Within PBEsol, Nb on the Cu site in C16 CuAl2 (6.25% Nb) is found to have a mean density of states in a window of roughly ±0.4 eV centred on EF of 0.373 states/eV per atom.
A neutral Hf-site vacancy (site 3 of 3) in Ti2Hf3C2N3 (Imm2, No. 44) (50-atom cell, from the pure elements) was studied in r²SCAN+SOC (remark: doubtful: it includes the strain energy of another functional's geometry), where its ΔEf equals 4.09 eV.
Within PBEsol, LiBaSb (lithium barium antimonide) (P4/nmm, No. 129) (remark: doubtful: the gap is so narrow that the bands may be crossed or inverted) is found to have a theoretical band gap Eg of 0.13 eV.
intermetallic Ti6Fe2CoIr3 (I4mm, No. 107) was studied in r2SCAN, where its formation energy equals -0.67 eV atom⁻¹.
Within rMS-RPBEl, the (100) surface of Mo2RuNi (I4/mmm) (5.7 Å film) (remark: doubtful: it includes the strain energy of another functional's geometry) is found to have a surface formation energy of 3.05 J/m².
Within optB86b-vdW, a neutral Cu vacancy (site 3 of 5) in NiCu7 (P2/m) (32-atom cell, Ni-rich) (remark: doubtful: it includes the strain energy of another functional's geometry) is found to have a ΔEf of 1.38 eV.
Within PBEsol, P substituting for O (next to 3 Sn) in Mn2Sn3O8 (C2/m) (1 in 16) is found to have a mean density of states in a window of roughly ±0.4 eV centred on EF of 0.100 states/eV per atom, a spin polarization near the Fermi level of 96.40 %, a cell spin magnetic moment of 19 μ_B and a highest spin moment of any atom of 4.109 μ_B.
Within r2SCAN, the (100) surface of HfWO4 (hafnium tungsten oxide) (P4/nmm, No. 129) (3.5 Å film) (remark: doubtful: the cells may differ in a second way, such as a distortion that only some of them made, so their differences needn't come from the stated change) is found to have an E_vac − E_VBM of 3.87 eV.
RbK2Nb3O9 (rubidium potassium niobium oxide) (P3m1, No. 156) was studied in HSE06, where its me* equals 0.92 m0.
Within r2SCAN, the intermetallic PdAgSn2(11-20) surface (P-3m1, No. 164) (10.4 Å film) is found to have an average nearest-neighbor distance ⟨dNN⟩ of 2.715 angstrom, a film thickness (nucleus to nucleus) of 8.389 angstrom and a closest atom–atom distance of 2.663 angstrom.
Within HSE06, the (110) surface of Mg2SeTe (P4/mmm) (17.1 Å film) is found to have a theoretical lowest direct bandgap of 1.736 eV.
Within HSE06, a neutral O-site vacancy (next to 1 Al and 1 Mo) in Sr3Al2MoO9 (strontium aluminum molybdenum oxide) (P-3m1, No. 164) (45-atom cell) is found to have a theoretical largest energy gap near the Fermi level of 1.343 eV, a theoretical occupied-unoccupied gap of 0.405 eV, a cell spin magnetic moment of 2 μ_B and a highest spin moment of any atom of 0.517 μ_B.